First-principles data

PBEsol ΔSCF on r2SCAN+rVV10 geometries run on (-111) face of monoclinic-phase HfO2 hydroxylated to 2.3 terminal and 2.3 bridging OH nm⁻² with 2.3 coadsorbed H2O nm⁻², surface Hf atom (bonded to 6 O, and to 2 F of the adsorbate; 1.6 Å below the adsorbate-free surface's top heavy atom) beside reacted F2 (split into 2 × F (on Hf)), coverage 0.76 × 10¹⁴ cm⁻² (remark: its lab check passed, but had no case like this; its calibration, in a metal, may not carry over; other products may be lower; less sure for a transition metal in a compound) finished: core-level Hf 4f7/2 binding energy (from the vacuum level of the adsorbate-free surface, calibrated to one measured line) = 20.75 eV